Crystal; Symmetry; System; Method; Remark; Result
amorphous InGaZnO4 (cooled at 3 K/ps); -; "Ga atom (with a share of the trapped electrons; neighbours O at 1.86, 1.89 and 1.92 Å; nearest metal Zn at 2.69 Å; 1.62 Å from the defect) at an O vacancy (charge 0; the missing O was bonded to 1 Ga and 3 Zn; nearest metals Ga at 1.6 Å, Zn at 1.8 Å, Zn at 1.8 Å, Zn at 3.1 Å and Ga at 3.4 Å)"; HSE06 on r2SCAN geometries; "such values missed their lab check; a learned potential made the glass; the sign means little, as η is near 1"; "⁷¹Ga C_Q -16.1 MHz; η (EFG) 0.90"
amorphous indium-zinc oxide (1:2 In:Zn); -; "O atom (of a hydroxyl; neighbours In at 2.24 Å (which has 6 O), In at 2.26 Å (6 O), In at 2.28 Å (3 O); H at 1.005 Å; 1.0 Å from the defect) at interstitial H (charge -1; as a hydroxyl; nearest metals In at 2.6 Å, Zn at 2.7 Å, In at 2.8 Å, Zn at 2.8 Å and Zn at 2.9 Å)"; LAK ΔSCF on r2SCAN geometries; "a learned potential made the glass; metals trap two of the electrons, and in HSE06 such forms are almost never as stable as charge +1; includes a lasting rearrangement of the glass; without the cell's charged background, about 0.2 eV higher per unit of positive charge"; oxygen 1s core-level binding energy minus its mean value in the film without defects 0.88 eV
CH3F* on the Mo/N-terminated β-Mo2N(001) surface; -; -; detailed balance with unit sticking on rev-vdW-DF2; this method missed its lab check on binding energies; "common logarithm of the desorption rate coefficient k_des in s⁻¹ at 200 °C 10.5; common logarithm of the desorption rate coefficient k_des in s⁻¹ at 300 °C 11.2; common logarithm of the desorption rate coefficient k_des in s⁻¹ at 400 °C 11.7"
amorphous MoO3 with 4.1 OH per nm² (a model of molybdenum's native oxide); -; "reaction Ru(C6H6)(chd) → C12H13Ru* + H* (by C-H scission; Ru(C6H6)(chd) = (benzene)(1,3-cyclohexadiene)ruthenium), 1.46 nm² cell"; rev-vdW-DF2//r2SCAN+rVV10; "not checked against measurements; one patch of a glass that a learned potential made"; ΔE_rxn (separated reactants → adsorbed products) -0.74 eV
Ruddlesden-Popper phase Sr5Ti4O13; -; stress-free, space group Ccce; r2SCAN+rVV10; not checked against measurements; "O weight at the valence band maximum (VBM) 0.98; Ti-projected weight of the conduction band edge 0.95"
Zn at the Σ5 (310)[001] symmetric tilt grain boundary in fcc Cu; -; 1.24 solute atoms per nm²; RPBE; the same calculation in r2SCAN missed its lab check; solute segregation energy from its most stable site in bulk Cu to the most favourable segregation site (negative for exothermic segregation) -0.17 eV
bare, unpassivated (-111) surface of the monoclinic polymorph of HfO2; -; "surface Hf atom (bonded to 6 O, and to Cl of the adsorbate; 1.3 Å below the adsorbate-free surface's top heavy atom) beside the adsorbed product of the step MoO2Cl2 → MoO2Cl* + Cl*, surface coverage 0.76 nm⁻²"; r2SCAN on r2SCAN+rVV10 geometries; the product may have lower forms; "Q_Bader of Hf (ground state) 2.62 e; final-state partial charge on Hf from Bader analysis, including the charge of the core hole 2.74 e"
bare Mo(110) versus 4H-SiC(0001), with one H on each top Si atom; -; initial uptake of MoOCl4 with no inhibitor, precursor pressure at the surface 10 Pa; transition-state theory on r2SCAN+rVV10 (no better than guessing on published processes); "this method missed its lab check on sticking probabilities; first steps on ideal surfaces, not a film's selectivity; this approach missed its lab check on selectivity; uptake on Mo(110) may be too high"; "log10 of the uptake rate on Mo(110) over that on H-terminated SiC (250 °C) 17.2; log10 of the uptake rate on Mo(110) over that on H-terminated SiC (400 °C) 15.3"
GaN (P63mc) with Mg on 1.39% of the Ga sites (6.1×10²⁰ cm⁻³); -; periodic array of neutral dopants, at the undoped r2SCAN lattice, no spin-orbit coupling; LAK on r2SCAN geometries; not checked against measurements; "shift of the valence band maximum on doping, referenced to the host atomic cores 0.045 eV; remaining spectral weight at the top of the valence band 92 %; Mg character of the VBM 0.3 %; CBM shift upon doping, with host-core alignment 0.050 eV; Bloch character retained by the conduction band edge 99 %; projection of the CBM state onto Mg 0.1 %"
aqueous-phase scission of the scandium–oxygen bond in Sc(OH)F(H2O)-OSc(OH)2(H2O) (a molecular model for Sc2O3) by H3PO4; -; pathway with the entering group first bound to the metal, at 1 M etchant with 3 more explicit waters; ωB97M-V/SMD//B3LYP-D4; "this method missed its lab check; includes the metal's uptake of water; the metal may hold too few waters; forms with a further bridge, which can be much lower, were left out"; "complexation free energy at 25 °C (reactant complex minus separated reactants) -91.7 kJ mol⁻¹; G(TS1) − G(separated reactants) for Sc–O formation at 25 °C -86.2 kJ mol⁻¹; Gibbs free energy of the first intermediate (bond intact, new non-water ligand on the metal) relative to the separated reactants at 25 °C -137.9 kJ mol⁻¹; ΔG of the second intermediate vs. separated reactants (bond intact, new ligand other than H2O on the metal, 25 °C) -107.0 kJ mol⁻¹; Gibbs free energy of the product complex relative to the separated reactants at 25 °C -103.0 kJ mol⁻¹"
tantalum mononitride (TaN); #189; Cl_i defect, Cl pushes one N aside and takes its lattice position, HCl/H2 atmosphere at 1 bar of each gas, barring compound formation; RPBE on rescaled r2SCAN geometries; "not checked against measurements; the small cell strains the interstitial, raising its energy"; "log₁₀ solubility of Cl (Cl/host atomic ratio) at 100 °C -110.0; log₁₀ solubility of Cl (Cl/host atomic ratio) at 400 °C -63.3; log₁₀ solubility of Cl (Cl/host atomic ratio) at 800 °C -41.6"
CH2CHCH adsorbed on Ni-terminated δ-Ni2Si(100) (axes b < a < c); -; -; rev-vdW-DF2; -; "Bader charge on the adsorbate (net) -0.81 e; Δφ on adsorption at 1.05 nm² per adsorbate -0.36 eV; highest harmonic wavenumber of the adsorbate 3129 cm-1"
InMe3 adsorbed on chlorinated rutile TiO2(110), with 2.6 terminal Cl and 2.6 bridging Cl per nm²; -; adsorbed without dissociation, 0.87/nm²; RPBE-D3//r2SCAN+rVV10; "not checked against measurements; partly dissociated, with a bond stretched by over 18%; depends on the slab's thickness; at best metastable, as a reacted form is lower in r2SCAN+rVV10"; binding energy to the surface (negative if bound) -1.08 eV
O vacancy near the interface of monoclinic-phase HfO2(001) on an amorphous SiO2 layer; -; 2.2 Å into the amorphous SiO2 from interface 1, total charge 0, reaction: among the atoms of Si-Si + a free H atom, a step that breaks Si-Si and Si-O and forms Si-H; r2SCAN+rVV10 + transition-state theory with a kT/h prefactor; "one path at one site in one model; a more direct path may be much lower; not checked against measurements"; "log10(k_reverse [s⁻¹]) at 125 °C, incl. ZPE -1.4; log10(k_reverse [s⁻¹]) at 400 °C, incl. ZPE 4.7"
dissociative electron ionisation of an isolated CF3CF2CH3 molecule giving neutral CH3CFCF3, F⁺ and 2 outgoing electrons; -; parent molecule: 1,1,1,2,2-pentafluoropropane; B2GP-PLYP-D3(BJ)//ωB97X-D3(BJ); this method's mean absolute error is over its lab check's limit; thermochemical threshold at 0 K 22.34 eV
monoclinic zirconium dioxide; #14; Os_Zr defect, M_tot = 1 μ_B at q = -1, M_tot = 0 μ_B at q = -2; DFT-r2SCAN; this method missed its lab check; "(-1/-2) defect level above the top of the valence band 3.62 eV; (-1/-2) defect level below the bottom of the conduction band 0.53 eV"
C2_ads on molybdenum (321); -; -; r2SCAN+rVV10//rev-vdW-DF2; the same calculation in rev-vdW-DF2 missed its lab check; formation energy w.r.t. CH4(g) + H2(g) 1.85 eV
V_O + H near the interface of a-HfO2 on a-In3GaZn2O8; -; 2.0 angstroms inside the HfO2 (amorphous) from interface 1; DFT-r2SCAN; "one site in one model; one charge is only metastable; the passivant doesn't stay bonded at the defect; its depth differs with its charge; the same calculation in HSE06 missed its lab check"; defect level (+3/+1) above EV of a-In3GaZn2O8 1.84 eV
C; Fd-3m; F on C's site, neutral, 1 unpaired electron; r2SCAN + T-matrix and Boltzmann transport; "this method missed its lab check; leaves out scattering by the defect's spin or reorientation"; "threshold defect concentration (10% decrease in lattice thermal conductivity κ_lat, 300 K) 1.7e+18 per cm³; threshold defect concentration (50% decrease in lattice thermal conductivity κ_lat, 300 K) 2.4e+19 per cm³"
thermal ALD of WSi2 on Si-terminated tetragonal WSi2(112) from WOF4, then SiH4; -; doses: 10 Pa for 2 s then 100 Pa for 10 s, with 5 s purges; a mean-field microkinetic model on RPBE//rev-vdW-DF2 (worse than guessing on published processes); "this model missed its lab check; some by-products' volatility is assumed; saturation is unsure, as dense layers rebuild the surface; no growth of WSi2; that may be false, as this functional puts deposition too far uphill"; "net Si loading per cycle at T = 400 °C 0.011 atoms/nm²; net W loading per cycle at T = 400 °C 0.0056 atoms/nm²"
H2S adsorbed on the clean β-Ga2O3(010) surface; -; adsorbed without dissociation, 0.73/nm²; RPBE-D3//r2SCAN+rVV10; "not checked against measurements; the surface is metastable, as it has a lower form; at best metastable, as a reacted form is lower in r2SCAN+rVV10"; binding energy to the surface (negative if bound) -0.84 eV
amorphous In-Ga-Zn-O (In:Ga:Zn = 5:1:6); -; "Zn atom (neighbours O at 1.87, 1.89 and 1.99 Å; nearest metal Zn at 2.66 Å; 2.62 Å from the defect) at an O vacancy (charge +2; the missing O was bonded to 2 In and 2 Zn; nearest metals In at 2.5 Å, Zn at 2.6 Å, Zn at 2.6 Å, Zn at 2.6 Å and In at 2.7 Å)"; DFT-r2SCAN; "such values missed their lab check; a learned potential made the glass"; "⁶⁷Zn quadrupole coupling C_Q (eQV_zz/h) 47.6 MHz; η (EFG) 0.58"
amorphous Si3N4 with 4.3 NH2 and 4.3 NH per nm²; -; "reaction Ru(PhEt)(Et-chd) → Ru(PhEt)* + Et-chd (Ru(PhEt)(Et-chd) = (1-ethyl-1,4-cyclohexadiene)(ethylbenzene)ruthenium) at a full inhibitor layer of acetic acid (bound by AcOH + NH2* → C2H3O2* + NH3; 4.3 per nm²), 1.16 nm² cell"; rev-vdW-DF2//r2SCAN+rVV10; "not checked against measurements; from a constrained structure, not a true saddle; its edge-sharing tetrahedra may be unusually reactive; one patch of a glass that a learned potential made; the products lie above the transition state; the slab has a lower form"; "apparent activation energy relative to the separated reactants 2.05 eV; inhibitor-induced shift in transition-state energy (inhibited minus uninhibited surface, each at its best site) 0.56 eV"
atomic N adsorbed on Si0.5Ge0.5(100)-(2×1), with one Cl on each dimer atom; -; coverage of 0.82 nm⁻²; r2SCAN+rVV10; "one random arrangement of the alloy; a bond of the surface opens"; "Bader charge on the adsorbate (net, positive for electron loss) -2.36 e; VL shift upon adsorption -0.09 eV; absolute value of the Hirshfeld magnetic moment on the adsorbate 0.04 Bohr magnetons"
a-SiO2 with OH coverage of 4.1 nm⁻²; -; "Ru atom (in a molecule with no bond to the surface; bonded to 10 C) of intact adsorbed (benzene)(1,3-cyclohexadiene)ruthenium, surface coverage 0.69 nm⁻²"; PBEsol ΔSCF on r2SCAN+rVV10 geometries; "not checked against measurements; one small patch, and a learned potential made the glass; the surface is metastable, as it has a lower form; less sure for a transition metal in a compound"; core-level Ru 3d5/2 binding-energy shift (relative to Ru bonded to 10 C in gaseous Ru(C6H6)(chd)) 0.16 eV
oxygen dangling bond (two aluminum neighbors) with added hydrogen close to the interface of amorphous Al2O3 on single-layer MoS2; -; 1.2 angstroms inside the Al2O3 (amorphous) from interface 1; HSE06+D3(BJ); "one site in one model; a lower structure may be missing; not checked against measurements"; passivation reaction energy (negative if exothermic) exchanging atoms with H2 molecules (Fermi level at mid-gap of monolayer MoS2) -2.52 eV
bare Ru(0001) surface; -; reaction AlEt3 → AlEt2* + Et* (AlEt3 = triethylaluminium), surface cell area 1.01 nm², p = 10 Pa; transition-state theory on optB88-vdW//r2SCAN+rVV10; "r2SCAN+rVV10 missed its lab check on sticking probabilities; an upper limit; no saddle was found"; log10 of the probability of reaction per gas-surface collision at 250 °C 0.0
the reaction Rh(C2H4)2(Cp)* → Rh(C2H4)(Cp)* + C2H4* on Rh(111) precovered with 1.9 (Cp) per nm²; -; 1.57 nm² cell; r2SCAN+rVV10//rev-vdW-DF2; "the same calculation in rev-vdW-DF2 missed its lab check on clean surfaces' barriers; any barrier to entering the layer is left out; only an estimate, as no saddle converged; the slab's lower magnetic state isn't used"; energy of the activated complex relative to the reactant in the gas phase -0.10 eV
α-aluminum oxide; -; H_O defect, 1E20 defects/cc, defect charge +1, free-carrier scattering off; PBEsol (partly with r2SCAN force constants) + T-matrix and Boltzmann transport; "the same calculation in r2SCAN missed its lab check on dopants that give free carriers; the defect's scattering is probably a little low"; "average defect scattering rate of 2 THz phonons from the force-constant difference alone 0.31 ns⁻¹; average defect scattering rate of 3 THz phonons from the force-constant difference alone 1.7 ns⁻¹; average defect scattering rate of 4 THz phonons from the force-constant difference alone 6.3 ns⁻¹; average defect scattering rate of 6 THz phonons from the force-constant difference alone 74 ns⁻¹; average defect scattering rate of 8 THz phonons from the force-constant difference alone 72 ns⁻¹; average defect scattering rate of 12 THz phonons from the force-constant difference alone 83 ns⁻¹"
single Cu atom on unsupported monolayer hexagonal BN with one B vacancy at 2% equibiaxial tensile strain; -; -; rev-vdW-DF2 on r2SCAN+rVV10 geometries; the same calculation in r2SCAN+rVV10 missed its lab check; "binding strength at the deepest site, measured from the isolated atom (positive if bound) 6.24 eV; saddle-point energy for permeation relative to the free atom -5.59 eV; ΔE at the most stable site, relative to an adatom on the defect-free sheet -5.85 eV; transition-state energy of through-layer migration, adatom on the pristine layer as reference -5.21 eV"
zinc-blende AlAs; F-43m; Bi on Al's site, with the pure elements as reservoirs; r2SCAN with HSE06 band edges; not checked against measurements; "E_form (EF at midgap) 2.73 eV; favoured charge state with the Fermi energy at the middle of the band gap 1 e"
CH2C(CH2)NC adsorbed on Ni/Si-terminated NiSi(111); -; -; RPBE//rev-vdW-DF2; the same calculation in rev-vdW-DF2 missed its lab check; energy of formation from CH4(g), NH3(g) and H2(g) 6.44 eV